Computed values

amorphous InGaZnO4 of low density (4.75 g/cm³), O atom (bonded to 2 In and 1 Ga; 2.91 Å from the defect) at an O vacancy holding one H (charge +1; as H on metal; the missing O was bonded to 2 Ga and 1 Zn; nearest metals Ga at 1.7 Å, Ga at 1.9 Å, Zn at 2.3 Å, Ga at 3.6 Å and In at 3.8 Å) by DFT-r2SCAN (remark: such values missed their lab check; a learned potential made the glass) → oxygen-17 quadrupolar coupling C_Q 4.86 MHz, asymmetry ηQ of the quadrupole coupling tensor 0.70